1. ErPtZn [Pnma, orthorhombic], (210) facet, Pt termination above Er: DFT-r2SCAN workfunction 3.8 eV
2. Zr5Ni4Al [P4/m, tetragonal], (110) facet, ZrAl termination above Zr: DFT-r2SCAN workfunction 3.9 eV
3. Ca2MgIr4Ge3 [P-4m2, tetragonal], (101) facet, MgIr termination above IrGe: DFT-r2SCAN workfunction 4.2 eV
4. Heusler Cu2TiIn, (100) facet, half a plane of Cu termination above TiIn: DFT-r2SCAN workfunction 4.5 eV
5. Y9Al3O2 [P-3m1, trigonal], (10-11) facet, Y6O2 termination above Y3Al3: DFT-r2SCAN workfunction 3.3 eV
6. Sc2GeS [R-3m, rhombohedral], (10-11) facet, half a plane of S termination above Sc: DFT-r2SCAN workfunction 4.4 eV
7. Li2CuAs [P6_3/mmc, hexagonal], (10-11) facet, Li termination above LiCu: DFT-r2SCAN workfunction 2.7 eV
8. TaGe2 [P6_222, hexagonal], (11-21) facet, TaGe2 termination above TaGe2 and TaGe2: DFT-r2SCAN workfunction 4.4 eV
9. LuTiSi [P4/nmm, tetragonal], (101) facet, Lu termination above Lu: DFT-r2SCAN workfunction 3.3 eV
10. CaIrIn2Ga2 [Pmma], (100) surface, ending in half a plane of Ga over In: DFT-r2SCAN workfunction 4.0 eV
11. ScRuGa [Imma, orthorhombic], (101) facet, Ga termination above Sc: DFT-r2SCAN workfunction 4.2 eV
12. SrRuIrAs2 [I-4m2, tetragonal], (101) facet, As termination above Ru: DFT-r2SCAN workfunction 4.3 eV
13. Sc3RuZn2 [P4/mmm, tetragonal], (100) facet, half a plane of Sc termination above RuZn2: DFT-r2SCAN workfunction 3.1 eV
14. Co3Al2B2 [Cmmm], (110) surface, ending in Al over B: DFT-r2SCAN workfunction 4.9 eV
15. YB2C2 [P4/mbm], (001) surface, ending in half a plane of Y over B2C2: DFT-r2SCAN workfunction 3.3 eV
16. Hf2Te [C2/m], (001) surface, ending in HfTe over Te: DFT-r2SCAN workfunction 3.4 eV